DFT results

## Pd8Pt2Mn (space group C2/m), ferromagnetic (110) planes stacked antiferromagnetically
DFT-PBEsol results
calculated density: 13.48 g/cm^3
⟨dNN⟩: 2.704 Å